Simulation summary

ωB97X-D3(BJ) predicts that gaseous W(CO)5(SMe2)⁺ (doublet, cation of: pentacarbonyl(dimethyl sulfide)tungsten) has a shortest W-C distance (center to ligand) of 2.070 Å, a longest W-C distance (center to ligand) of 2.129 Å, a W-S distance of 2.470 Å, a smallest C-W-C angle of 89 degrees, a largest C-W-C angle of 179 degrees and a smallest C-W-S angle of 89 degrees.